First-principles data

* Al2GaIr8Sc4Sn [P4/mmm]: linear response in PBEsol electron-phonon mass enhancement parameter λ 0.24
* Er15Ga2Si14 [Imm2]: r2SCAN+rVV10 current spin polarization (I_maj − I_min)/(I_maj + I_min) 0.00 %, RMS Fermi velocity vF,rms 4.41 10⁵ m/s, smallest unscreened plasma frequency for any polarisation direction 1.71 eV, product of bulk resistivity and electron mean free path 20.4 10⁻¹⁶ Ω m², resistivity × electron MFP, best axis 8.5 10⁻¹⁶ Ω m², worst-axis ρλ product 76.7 10⁻¹⁶ Ω m²
* Al3Ga3GeOs6Ru3Si8 [P-1]: r2SCAN magnetic moment per atom 0.00 μB per atom
* LiBC (lithium borocarbide) [P6_3/mmc]: r2SCAN magnetic moment per atom 0.00 μB per atom
* Cs2CuSbSe4 [Fddd]: r2SCAN modulus of elasticity in shear 6 GPa, E 16 GPa
* AlCuGe2N4 [Pc]: r2SCAN+rVV10 bulk modulus B0 201 GPa
* AlAsO5Si [C2/c]: r2SCAN modulus of elasticity in shear 49 GPa, E 120 GPa
* FN3Ti3 [P4/mmm]: r2SCAN calculated band gap 0.00 eV
* Re8CuAl5 [P4/mmm]: r2SCAN enthalpy of formation -0.30 eV per atom
* Mg6B2N [P-6m2]: r2SCAN resistivity ρ at 300 K 18.1 uOhm cm
* Cr2(SO4)3 (chromium(III) sulfate) [R-3]: r2SCAN+U site magnetic moment (max.) 2.43 Bohr magnetons, μ_0M_s 0.00 T, lowest energy among non-FM spin configurations, referenced to FM -2 meV per magnetic atom
* NOV3 [R-3]: r2SCAN bulk modulus B0 226 GPa
* B2O7SiSr2 [P-42_1m]: r2SCAN mean atomic volume 11.1 Å³/atom
* CoN [F-43m], (111) surface: r2SCAN+rVV10 surface energy γ 1.66 J/m^2
* BaTh2O5 [P21/c], no spin: HSE06 enthalpy of formation -3.60 eV per atom
* Pb2Se5 [C2]: r2SCAN+rVV10 modulus of elasticity in shear 15 GPa, E 36 GPa